[HSE06 hybrid DFT] Ti7FeN2 (Fm-3m) (remark: not the ground state): theoretical bandgap energy = 0.00 eV
[rev-vdW-DF2] SeTe (C2/m): theoretical bandgap energy = 0.00 eV [expt.: Se0.5Te0.5 (alloy, P3121): optical gap = 0.75 eV (approximate, nominal composition, optical absorption)]